compound, space group, system, functional, remark, result
Sc3CuO, "P4/mbm, tetragonal", -, PBEsol, -, V/N 15.7 Å³/atom
HfZrCr4, "P-3m1, trigonal", -, PBEsol, -, enthalpy of formation -0.05 eV/atom
dolomite-type MgCdC2O6, "R-3, rhombohedral", -, B3PW91, -, calculated E_g^dir 6.698 eV
Sr2ReCdO6, Fm-3m, -, r2SCAN, doubtful, largest single-site spin moment (m_max) 0.457 μB
Pd4Al, "I4/m, tetragonal", on the lattice of Ni4Al, LAK, -, density of states N(E) averaged over approximately E_F ± 0.2 eV 0.370 states/eV per atom
TlOI, Pmmn, -, LDA, -, density of states N(E) averaged over approximately E_F ± 0.2 eV 0.120 states/eV per atom; G_Hill 15.26 GPa; VRH-averaged elastic modulus E 40.72 GPa; polycrystalline Poisson's ratio ν (Hill average) 0.334
KSrAs, "P4/nmm, tetragonal", on the lattice of KSrSb, HSE06, -, calculated energy band gap 1.08 eV
chalcopyrite MgSiAs2, I-42d, +0.75% shear strain between [100] and [001], PBEsol, -, median photon energy of the optical transitions 3.859 eV; strain energy per atom 0.168 meV/atom; stress in shear 0.307 GPa
HfNbW2Si2, "Amm2, orthorhombic", -, PBEsol+DMFT, -, highest long-lived on-site d-electron moment in the paramagnetic (PM) phase 0.068 μB; maximum short-time (τ = 0) d-shell moment 1.702 μB; quasiparticle mass renormalisation 1.025
In5Al2As3Sb4, R3m, on the lattice of Ga5Al2As3Sb4, PBEsol, -, calculated energy band gap 0.00 eV
HfTiCo2B6, C2/m, at 2.5 GPa, PBEsol, -, density of states N(E) averaged over approximately E_F ± 0.4 eV 0.270 states/eV per atom
KGaBiH, "P3m1, trigonal", -, r2SCAN, doubtful, avg. 1NN shell distance (Ga site) 1.637 angstrom